First-principles data

compound	system	method	remark	change in Griffith work of interfacial separation per solute atom (Rice-Wang, negative if embrittling), solute at the energetically preferred site on either fracture surface [eV]
Ir at the (530)[001] Σ17 symmetric tilt GB in bcc Mo	one solute atom per 0.87 nm²	DFT-PBEsol	only its sign in r2SCAN was checked against measurements	0.19